ordered Na0.8Li0.2I [Immm] / HLE16 / calculated electronic band gap: 5.69 eV
ordered Hf0.75Zr0.25O2 [Pm], neutral V_Zr, 48 atoms per supercell / HSE06 / calculated maximum gap around the Fermi energy: 2.624 eV / calculated gap between the highest occupied and lowest unoccupied levels: 0.176 eV / total spin magnetic moment of the cell: 4 μB / maximum spin magnetic moment on a single atom: 0.889 μB
LiNbOsSn(110) [F-43m], 13.4 Å slab / vdW-DF3-opt1 (remark: doubtful: it includes the strain energy of another functional's geometry) / E_surf: 2.16 J/m²
WMo2S5Te, neutral V_S (site 5 of 5) in a sheet, 27 atoms per supercell / HSE06 (remark: doubtful) / ionisation energy: 5.44 eV
Ni4Si [I4/m], Zn_Ni, 25% Zn-doped / LDA / density of states N(E) averaged over approximately E_F ± 0.4 eV: 0.470 states/eV per atom
Ta8Ni(110) [I4/mmm], 13.5 Å slab / r²SCAN+rVV10 / density of states N(E) averaged over approximately E_F ± 0.2 eV: 1.060 states/eV per atom
Ti3Cu4Si2(10-10) [P-62m], 20.9 Å slab / HISS / work function: 3.56 eV
B20 RuGe [P213] / r2SCAN / a-axis lattice constant: 4.857 angstrom / calculated density: 10.07 g/cm3 / mean NN distance: 2.450 angstrom / average distance from Ru to its 13 nearest neighbors: 2.779 angstrom; vs experiment: a = 4.846 Å (FeSi type, x-ray diffraction)
MgTi2Pt2(101) [P4/mbm], 9.6 Å slab / r²SCAN+SOC / work function: 3.70 eV
Al5P2As2Sb [R3m] / LDA (remark: doubtful: it includes the strain energy of another functional's geometry) / E_form: -0.45 eV/atom
MgLa3AlS7 [P63], P_S (site 3 of 3), substitution level 1/14 / PET-OMat-S (machine-learned potential) / ΔE_sub: 2.73 eV
Ba2AgIn7 [P-4m2], neutral In vacancy (site 3 of 5), 30-atom cell, from the pure elements / PBEsol / formation energy: 0.81 eV
In2GaAs2Sb(100) [I-4m2], 8.6 Å slab / r2SCAN / mean NN distance: 2.582 angstrom / z_max − z_min of the slab's atomic positions: 7.185 angstrom / shortest interatomic distance: 2.436 angstrom
ordered Ta2Se0.5S0.5 [Imma] / r²SCAN+D3(BJ) / E_form: -0.62 eV/atom
Ga2Al3PAs4 [R3m] / PET-MAD-S 1.6 (machine-learned potential) / K_0: 69 GPa
HfZrCu6 [R-3], (11-20) surface, 11.1 Å film / MACE-MPA-0 (machine-learned potential) / E_surf: 1.53 J/m²
SrRh6GeAs3 [P-6m2], Sb substituting for As, 1 in 9 / v2-sregTM / density of states N(E) averaged over approximately E_F ± 0.4 eV: 0.470 states/eV per atom
Hf5Si3 [P-31m], Sr_Hf (15-fold site), substitution level 1/30 / HSE06 (remark: doubtful: it includes the strain energy of another functional's geometry) / ΔE_sub: 2.70 eV
Zr2TiVN4 [R3m] / optPBE-vdW (remark: doubtful: it includes the strain energy of another functional's geometry) / E_form: -1.62 eV/atom
CrTiHfN3 [P3m1], neutral V_Cr, 24-site supercell, all Δμ = 0 relative to the elemental phases / r2SCAN (remark: not the ground state) / formation energy: 1.05 eV
BaMoO4 [P21/m] / HSE06 / shortest interatomic distance: 1.738 angstrom
Sc2GeTe4 [I-4m2] / PBEsol / C44: 19.93 GPa / ν_VRH: 0.253 / longitudinal wave speed c_L in a polycrystal: 4.053 km s⁻¹ / v_t (polycrystal): 2.331 km s⁻¹ / Debye temperature derived from elastic moduli: 253.9 K
TiCo(010) [Pnma], 10.2 Å slab / HSE06 / calculated electronic band gap: 0.00 eV; vs experiment: bulk TiCo (Pm-3m): band gap 0 eV (a metal, no gap)
NaMgCuF6 [P312], neutral Cu_i, 27 atoms per supercell / HSE06 (remark: doubtful) / calculated maximum gap around the Fermi energy: 3.141 eV